1. quartz (silicon(IV) oxide) (space group P3₂21, #154), aluminum incorporated on the silicon sublattice next to interstitial potassium, charge state 0, C1 symmetry: PBEsol at r2SCAN's lattice average distance between the defect Al atom and 3 neighboring O atoms 1.732 angstrom